Calculated properties

We ran hybrid DFT (HSE06) on a B interstitial defect ($\mathrm{B_{i}}$) in diamond cubic elemental silicon (space group Fd-3m, #227) (charge 0, spin 1/2, about Cs symmetry) (remark: this charge is never the stable one) and found that its net spin on all the B atoms is 0.36 electrons and its net spin on all the Si atoms is 0.64 electrons.